{"formula": "uncovered (110) face of molybdenum", "case": "band of the Si-Cl stretch of Cl bonded to Si (mixed with the symmetric Mo-Si stretch of Si bonded to Cl and three Mo; one mode per cell) at the reacting site after the step SiH2Cl2 → SiH2Cl* + Cl*, 1.1 nm² per periodic cell", "xc": "DFT-PBEsol", "remark": "such values missed their lab check in r2SCAN+rVV10; the product may have lower forms", "harmonic vibrational wavenumber ν̃ [cm⁻¹]": 582}
{"formula": "uncovered (0001) face of ruthenium", "case": "band of the symmetric N-C stretch of CH3 bonded to N (one mode per cell) at the reacting site before the step NMe2* + H* → HNMe2 (earlier: HNMe2 dissociates at a bond to H), 1.0 nm² per periodic cell", "xc": "DFT-PBEsol", "remark": "such values missed their lab check in r2SCAN+rVV10", "harmonic vibrational wavenumber ν̃ [cm⁻¹]": 928}
{"formula": "HfO2", "sg": "Pca21", "case": "C on O's site next to C on O's site, charge -2, at a 3-fold site of O and a 4-fold site of O, C1 symmetry, local vibrational mode: the 2nd highest of 2, an asymmetric Hf-C-Hf stretch", "xc": "HSE06 at r²SCAN's lattice", "remark": "its lab check passed, but had no case like this; may lie within the host's longitudinal optical band", "ω_harm [cm⁻¹]": 817}
{"formula": "hydroxylated α-cristobalite SiO2(101) (single silanols, 4.9 OH/nm²)", "case": "band of the Si-O stretch of OH bonded to Ru and Si (one mode per cell) at the reacting site after the step O-H* + Ru(EtCp)(dmpd) → O-Ru(EtCp)* + Hdmpd (dmpd = 2,4-dimethylpentadienyl), 1.6 nm² per periodic cell", "xc": "DFT-PBEsol", "remark": "such values missed their lab check in r2SCAN+rVV10; the product may have lower forms", "harmonic vibrational wavenumber ν̃ [cm⁻¹]": 834}